{"formula": "C5Cl5N", "sg": "Pc, No. 7", "xc": "r²SCAN+rVV10", "electron effective mass for density of states calculations [m_0]": 2.4, "effective DOS Nc (T = 300 K) [cm⁻³]": 9.6e+19, "spacing of the two lowest CBs [eV]": 0.00, "hole effective mass mp* [m_0]": 7.0, "density-of-states mass md* for holes [m_0]": 6.4, "NV (300 K) [cm⁻³]": 4e+20}
{"formula": "InNbO8P2", "sg": "C2/m, No. 12", "xc": "r²SCAN", "electron effective mass for density of states calculations [m_0]": 2.3, "effective DOS Nc (T = 300 K) [cm⁻³]": 8.7e+19, "spacing of the two lowest CBs [eV]": 0.13, "hole effective mass mp* [m_0]": 4.7, "density-of-states mass md* for holes [m_0]": 7.8, "NV (300 K) [cm⁻³]": 5.5e+20}
{"formula": "CdK2O6Te2", "sg": "R-3m, No. 166", "xc": "r²SCAN", "electron effective mass for density of states calculations [m_0]": 7.6, "effective DOS Nc (T = 300 K) [cm⁻³]": 5.2e+20, "spacing of the two lowest CBs [eV]": 0.50, "hole effective mass mp* [m_0]": 9.3, "density-of-states mass md* for holes [m_0]": 17, "NV (300 K) [cm⁻³]": 1.8e+21}
{"formula": "MoO6Sr2Ti", "sg": "C2/m, No. 12", "xc": "r²SCAN+U", "electron effective mass for density of states calculations [m_0]": 0.91, "effective DOS Nc (T = 300 K) [cm⁻³]": 2.2e+19, "splitting between the lowest CB and the next like-spin CB [eV]": 0.53, "hole effective mass mp* [m_0]": 4.5, "density-of-states mass md* for holes [m_0]": 12, "NV (300 K) [cm⁻³]": 1.1e+21}
{"formula": "BrCl6TcTl2", "sg": "P1, No. 1", "xc": "r²SCAN+rVV10", "electron effective mass for density of states calculations [m_0]": 2.8, "effective DOS Nc (T = 300 K) [cm⁻³]": 1.2e+20, "splitting between the lowest CB and the next like-spin CB [eV]": 1.84, "separation between the spin-up and spin-down conduction band minima [eV]": 0.84, "hole effective mass mp* [m_0]": 4.6, "density-of-states mass md* for holes [m_0]": 4.3}
{"formula": "HoN", "sg": "Fm-3m", "xc": "r²SCAN", "electron effective mass for density of states calculations [m_0]": 0.56, "effective DOS Nc (T = 300 K) [cm⁻³]": 1.1e+19, "hole effective mass mp* [m_0]": 0.47, "density-of-states mass md* for holes [m_0]": 1.2, "NV (300 K) [cm⁻³]": 3.2e+19, "splitting of the top two valence bands [eV]": 0.00}
{"formula": "Ba3CeMn2O9", "sg": "P-3m1, No. 164", "xc": "r²SCAN+U", "electron effective mass for density of states calculations [m_0]": 9.9, "effective DOS Nc (T = 300 K) [cm⁻³]": 7.8e+20, "splitting between the lowest CB and the next like-spin CB [eV]": 0.00, "hole effective mass mp* [m_0]": 3.2, "density-of-states mass md* for holes [m_0]": 5.4, "NV (300 K) [cm⁻³]": 3.1e+20}
{"formula": "SrCa4Co2N4", "sg": "P4/ncc", "xc": "r²SCAN", "electron effective mass for density of states calculations [m_0]": 2.2, "effective DOS Nc (T = 300 K) [cm⁻³]": 8.2e+19, "splitting between the lowest CB and the next like-spin CB [eV]": 0.00, "density-of-states mass md* for holes [m_0]": 20, "NV (300 K) [cm⁻³]": 2.2e+21, "E(VB) − E(VB−1) in the spin channel of the valence-band maximum [eV]": 0.00}
{"formula": "Co6O25Sr12Zn2", "sg": "C2/m, No. 12", "xc": "r²SCAN+U", "electron effective mass for density of states calculations [m_0]": 3.3, "effective DOS Nc (T = 300 K) [cm⁻³]": 1.5e+20, "splitting between the lowest CB and the next like-spin CB [eV]": 0.52, "hole effective mass mp* [m_0]": 1.1, "density-of-states mass md* for holes [m_0]": 2.6, "NV (300 K) [cm⁻³]": 1e+20}
{"formula": "Br8Ce", "sg": "C2/c, No. 15", "xc": "r²SCAN+rVV10", "electron effective mass for density of states calculations [m_0]": 33, "effective DOS Nc (T = 300 K) [cm⁻³]": 4.9e+21, "spacing of the two lowest CBs [eV]": 0.00, "hole effective mass mp* [m_0]": 3.4, "density-of-states mass md* for holes [m_0]": 3.5, "NV (300 K) [cm⁻³]": 1.7e+20}
{"formula": "10H-SZn", "xc": "r²SCAN", "electron effective mass for density of states calculations [m_0]": 0.20, "effective DOS Nc (T = 300 K) [cm⁻³]": 2.2e+18, "spacing of the two lowest CBs [eV]": 0.22, "hole effective mass mp* [m_0]": 1.2, "density-of-states mass md* for holes [m_0]": 1.9, "NV (300 K) [cm⁻³]": 6.7e+19, "expt.": "SZn (phase not stated): hole mass = 0.58 m_e (300 K, zincblende and wurtzite not distinguished)"}
{"formula": "C4KN4Tl", "sg": "I41/a, No. 88", "xc": "r²SCAN", "electron effective mass for density of states calculations [m_0]": 3.4, "effective DOS Nc (T = 300 K) [cm⁻³]": 1.6e+20, "spacing of the two lowest CBs [eV]": 0.14, "hole effective mass mp* [m_0]": 6.1, "density-of-states mass md* for holes [m_0]": 12, "NV (300 K) [cm⁻³]": 1.1e+21}
{"formula": "Cu2GeHgS3Te", "sg": "Cm, No. 8", "xc": "r²SCAN", "electron effective mass for density of states calculations [m_0]": 0.082, "effective DOS Nc (T = 300 K) [cm⁻³]": 5.9e+17, "spacing of the two lowest CBs [eV]": 1.88, "hole effective mass mp* [m_0]": 0.84, "density-of-states mass md* for holes [m_0]": 1.7, "NV (300 K) [cm⁻³]": 5.7e+19}
{"formula": "BiRhTe", "sg": "P213, No. 198", "xc": "r²SCAN", "electron effective mass for density of states calculations [m_0]": 2.8, "effective DOS Nc (T = 300 K) [cm⁻³]": 1.2e+20, "spacing of the two lowest CBs [eV]": 0.00, "hole effective mass mp* [m_0]": 0.29, "density-of-states mass md* for holes [m_0]": 1.5, "NV (300 K) [cm⁻³]": 4.7e+19}
{"formula": "CoMgO6Te", "sg": "P312, No. 149", "xc": "r²SCAN+U", "electron effective mass for density of states calculations [m_0]": 4.3, "effective DOS Nc (T = 300 K) [cm⁻³]": 2.2e+20, "splitting between the lowest CB and the next like-spin CB [eV]": 0.51, "hole effective mass mp* [m_0]": 4.1, "density-of-states mass md* for holes [m_0]": 10, "NV (300 K) [cm⁻³]": 8.4e+20}
{"formula": "Cl7Cs2KSn2", "sg": "I4/mmm, No. 139", "xc": "r²SCAN+rVV10", "electron effective mass for density of states calculations [m_0]": 0.93, "effective DOS Nc (T = 300 K) [cm⁻³]": 2.3e+19, "spacing of the two lowest CBs [eV]": 0.00, "hole effective mass mp* [m_0]": 0.25, "density-of-states mass md* for holes [m_0]": 0.62, "NV (300 K) [cm⁻³]": 1.2e+19}
{"formula": "Mn5O8V", "sg": "C2/m, No. 12", "xc": "r²SCAN+U", "electron effective mass for density of states calculations [m_0]": 4.8, "effective DOS Nc (T = 300 K) [cm⁻³]": 2.6e+20, "splitting between the lowest CB and the next like-spin CB [eV]": 0.50, "separation between the spin-up and spin-down conduction band minima [eV]": 0.71, "hole effective mass mp* [m_0]": 3.8, "density-of-states mass md* for holes [m_0]": 2.3}
{"formula": "AsCuGa2S2", "sg": "I-4m2, No. 119", "xc": "r²SCAN", "electron effective mass for density of states calculations [m_0]": 0.12, "effective DOS Nc (T = 300 K) [cm⁻³]": 1e+18, "spacing of the two lowest CBs [eV]": 1.75, "hole effective mass mp* [m_0]": 0.67, "density-of-states mass md* for holes [m_0]": 1.5, "NV (300 K) [cm⁻³]": 4.4e+19}
{"formula": "ClCuGa2Se3", "sg": "Cm, No. 8", "xc": "r²SCAN+rVV10", "electron effective mass for density of states calculations [m_0]": 0.22, "effective DOS Nc (T = 300 K) [cm⁻³]": 2.5e+18, "spacing of the two lowest CBs [eV]": 0.44, "hole effective mass mp* [m_0]": 0.79, "density-of-states mass md* for holes [m_0]": 2.2, "NV (300 K) [cm⁻³]": 8.2e+19}
{"formula": "HNaSe2", "sg": "P1, No. 1", "xc": "r²SCAN", "electron effective mass for density of states calculations [m_0]": 2.8, "effective DOS Nc (T = 300 K) [cm⁻³]": 1.2e+20, "spacing of the two lowest CBs [eV]": 0.03, "hole effective mass mp* [m_0]": 0.68, "density-of-states mass md* for holes [m_0]": 2.5, "NV (300 K) [cm⁻³]": 9.8e+19}
{"formula": "Cs2Li2Te4Ti", "sg": "C222, No. 21", "xc": "r²SCAN+rVV10", "electron effective mass for density of states calculations [m_0]": 2.5, "effective DOS Nc (T = 300 K) [cm⁻³]": 9.8e+19, "spacing of the two lowest CBs [eV]": 0.02, "hole effective mass mp* [m_0]": 0.75, "density-of-states mass md* for holes [m_0]": 0.73, "NV (300 K) [cm⁻³]": 1.6e+19}
{"formula": "Ba2Cu2O3", "sg": "C2/m", "xc": "r²SCAN", "electron effective mass for density of states calculations [m_0]": 1.1, "effective DOS Nc (T = 300 K) [cm⁻³]": 2.8e+19, "spacing of the two lowest CBs [eV]": 0.52, "hole effective mass mp* [m_0]": 6.4, "density-of-states mass md* for holes [m_0]": 21, "NV (300 K) [cm⁻³]": 2.4e+21}
{"formula": "B2NiO6Pd", "sg": "R-3, No. 148", "xc": "r²SCAN+U", "electron effective mass for density of states calculations [m_0]": 13, "effective DOS Nc (T = 300 K) [cm⁻³]": 1.2e+21, "splitting between the lowest CB and the next like-spin CB [eV]": 0.00, "hole effective mass mp* [m_0]": 2.8, "density-of-states mass md* for holes [m_0]": 10, "NV (300 K) [cm⁻³]": 7.9e+20}
{"formula": "C17H12ClN3O5", "sg": "P-1", "xc": "r²SCAN+rVV10", "electron effective mass for density of states calculations [m_0]": 10, "effective DOS Nc (T = 300 K) [cm⁻³]": 8.5e+20, "spacing of the two lowest CBs [eV]": 0.00, "hole effective mass mp* [m_0]": 8.6, "density-of-states mass md* for holes [m_0]": 9.3, "NV (300 K) [cm⁻³]": 7.2e+20}
{"formula": "LaNiNpO6", "sg": "P-31c, No. 163", "xc": "r²SCAN+U", "electron effective mass for density of states calculations [m_0]": 43, "effective DOS Nc (T = 300 K) [cm⁻³]": 7.1e+21, "splitting between the lowest CB and the next like-spin CB [eV]": 0.01, "hole effective mass mp* [m_0]": 8.0, "density-of-states mass md* for holes [m_0]": 13, "NV (300 K) [cm⁻³]": 1.2e+21}
{"formula": "MgO3Pd", "sg": "R3c, No. 161", "xc": "r²SCAN", "electron effective mass for density of states calculations [m_0]": 3.6, "effective DOS Nc (T = 300 K) [cm⁻³]": 1.7e+20, "spacing of the two lowest CBs [eV]": 0.62, "hole effective mass mp* [m_0]": 2.2, "density-of-states mass md* for holes [m_0]": 5.8, "NV (300 K) [cm⁻³]": 3.5e+20}
{"formula": "Cl6Cs2MnZn", "sg": "Fm-3m, No. 225", "xc": "r²SCAN+U+rVV10", "electron effective mass for density of states calculations [m_0]": 0.34, "effective DOS Nc (T = 300 K) [cm⁻³]": 4.9e+18, "splitting between the lowest CB and the next like-spin CB [eV]": 1.25, "hole effective mass mp* [m_0]": 0.77, "density-of-states mass md* for holes [m_0]": 1.7, "NV (300 K) [cm⁻³]": 5.4e+19}
{"formula": "LaCrUO6", "sg": "P-31c", "xc": "r²SCAN+U", "electron effective mass for density of states calculations [m_0]": 22, "effective DOS Nc (T = 300 K) [cm⁻³]": 2.6e+21, "splitting between the lowest CB and the next like-spin CB [eV]": 0.02, "hole effective mass mp* [m_0]": 5.4, "density-of-states mass md* for holes [m_0]": 8.6, "NV (300 K) [cm⁻³]": 6.3e+20}
{"formula": "CuMgO2", "sg": "I41/amd", "xc": "r²SCAN", "electron effective mass for density of states calculations [m_0]": 8.6, "effective DOS Nc (T = 300 K) [cm⁻³]": 6.4e+20, "splitting between the lowest CB and the next like-spin CB [eV]": 0.00, "hole effective mass mp* [m_0]": 2.5, "density-of-states mass md* for holes [m_0]": 4.8, "NV (300 K) [cm⁻³]": 2.6e+20}
{"formula": "K2RuBr2Cl4", "sg": "Fmmm", "xc": "r²SCAN+rVV10", "electron effective mass for density of states calculations [m_0]": 7.2, "effective DOS Nc (T = 300 K) [cm⁻³]": 4.9e+20, "splitting between the lowest CB and the next like-spin CB [eV]": 0.00, "hole effective mass mp* [m_0]": 2.4, "density-of-states mass md* for holes [m_0]": 3.7, "NV (300 K) [cm⁻³]": 1.8e+20}
{"formula": "CoNa2O6Pd2", "sg": "C2/m, No. 12", "xc": "r²SCAN+U", "electron effective mass for density of states calculations [m_0]": 3.1, "effective DOS Nc (T = 300 K) [cm⁻³]": 1.4e+20, "splitting between the lowest CB and the next like-spin CB [eV]": 0.10, "hole effective mass mp* [m_0]": 13, "density-of-states mass md* for holes [m_0]": 14, "NV (300 K) [cm⁻³]": 1.3e+21}
{"formula": "Na2TiSi4O11·2H2O", "sg": "P4212", "xc": "r²SCAN", "electron effective mass for density of states calculations [m_0]": 31, "effective DOS Nc (T = 300 K) [cm⁻³]": 4.4e+21, "spacing of the two lowest CBs [eV]": 0.00, "hole effective mass mp* [m_0]": 9.8, "density-of-states mass md* for holes [m_0]": 15, "NV (300 K) [cm⁻³]": 1.4e+21}